{"formula": "tetragonal Pt4GeSi", "sg": "P4/mmm, #123", "xc": "r2SCAN+SOC", "electronic DOS in a window of about ±0.4 eV centered on the Fermi energy [states/eV per atom]": 0.266}
{"formula": "tetragonal Pt2CuAl", "sg": "P4/mmm, #123", "case": "Li replacing Pt, site fraction 1/16", "xc": "r2SCAN", "electronic DOS in a window of about ±0.4 eV centered on the Fermi energy [states/eV per atom]": 0.207}
{"formula": "tetragonal TaPd6Te", "sg": "P4/mmm, #123", "case": "neutral Te vacancy, 32 atoms per supercell", "xc": "r2SCAN+SOC", "electronic DOS in a window of about ±0.4 eV centered on the Fermi energy [states/eV per atom]": 0.465}
{"formula": "monoclinic ZnSeF", "sg": "C2, #5", "case": "(100) face, t_film = 17.0 Å", "xc": "HSE06", "E_vac − E_CBM [eV]": 3.98}
{"formula": "CdHgMgO3", "sg": "Cc", "xc": "LDA", "remark": "doubtful: it includes the strain energy of another functional's geometry", "E_f [eV/atom]": -1.50}
{"formula": "trigonal Sc2AlB3N6", "sg": "P31m, #157", "xc": "PBEsol", "me* [m_e]": 1.22}
{"formula": "tetragonal Ba2Au5Ga", "sg": "I4mm, #107", "case": "(100) face, t_film = 16.3 Å", "xc": "PBEsol", "remark": "doubtful", "electronic DOS in a window of about ±0.2 eV centered on the Fermi energy [states/eV per atom]": 0.378}
{"formula": "triclinic Nb10Ga3Sn3", "sg": "P1, #1", "case": "neutral Ga vacancy (next to 2 Ga and 8 Nb), 32-atom host supercell, chemical potentials taken from the elemental phases", "xc": "BEEF-vdW", "remark": "doubtful: it includes the strain energy of another functional's geometry", "E_f [eV]": 2.94}
{"formula": "Ru3Sn2S2", "sg": "R-3m", "case": "neutral Sn vacancy (6-fold site), 28-atom cell", "xc": "PBEsol", "electronic DOS in a window of about ±0.4 eV centered on the Fermi energy [states/eV per atom]": 1.062}
{"formula": "rhombohedral CsCrSe2", "sg": "R-3m, #166", "case": "(11-20) face, t_film = 7.7 Å", "xc": "HISS", "E_vac − E_CBM [eV]": 2.69}
{"formula": "triclinic InGaTeS5", "sg": "P1, #1", "xc": "mBJ", "remark": "doubtful", "mh* (harmonic average over directions) [m_e]": 7.518}
{"formula": "TlHBr2", "case": "thin film exposing the (100) face, thickness ≈ 7 Å, indices referred to the ordered cell", "xc": "HISS+SOC", "valence band maximum below the vacuum level [eV]": 6.81}